Computed values

Crystal & System & Theory & Remark & Result \\
\hline
GeSe$_2$ (amorphous) & reaction Ge-Se + HF → Ge-F + H-Se of one molecule with one Ge-Se bond, one 2.38 Å bond taken as typical, in a 80° Ge–Se–Ge linkage with 4 Se on the attacked Ge and 2 Ge on the leaving-group Se, reactant state with the molecule nearby & r2SCAN+rVV10 & a learned potential made the glass & r(Ge_attacked–Se_leaving) 2.40 Å; Ge–F distance (attacked atom to the molecule's F) 4.04 Å; r(F_mol···H_transferred) 0.95 Å; internuclear distance r from the migrating H to the leaving-group Se 2.24 Å \\
GeSe (amorphous) & reaction Ge-Se + NH3 → Ge-NH2 + H-Se of one molecule with one Ge-Se bond, at one 2.4 Å bond picked as typical, with the attacked Ge bonded to 2 Se and 2 Ge, and the leaving Se to 2 Ge at an angle of 96° to the bond, at the transition state & r2SCAN+rVV10 & a learned potential made the glass; the highest of 2 saddles; the attacked bond doesn't fully break & r(Ge_attacked–Se_leaving) 3.87 Å; Ge–N distance (attacked atom to the molecule's N) 1.91 Å; r(N_mol···H_transferred) 4.19 Å; internuclear distance r from the migrating H to the leaving-group Se 1.53 Å \\